Q: What does r2SCAN meta-GGA give for the recoil ejection of SiCl from the surface of Si0.5Ge0.5(100)-(2×1), with one H on each dimer atom, then modified (H replaced by Cl: 3.3 per nm²) (kick along the outward normal to the group SiCl as a whole, which has 2 Si-Si and 1 Si-Ge bonds to the surface and whose Si lies 2.00 Å below the highest atom, 1.22 nm² cell at 0 K) (remark: Bader's method divides the host's own bonds unreliably)?
A: The Bader charge of the kicked Si (before the kick) is 0.69 e, the mean Bader charge of the Ge bonded to it (before the kick) is 0.14 e and the mean Bader charge of the Si bonded to it (before the kick) is 0.24 e.